DFT results

## Si₃Ge₂Sn [P3m1, trigonal], As_Ge (site 1 of 2), dopant: As, 25%
GGA-PBEsol results
lattice constant a: 4.073 Å
lattice constant c: 9.744 Å
mean distance from the doped site to its 4 nearest neighbours: 2.458 Å
change in volume per atom: 0.912 %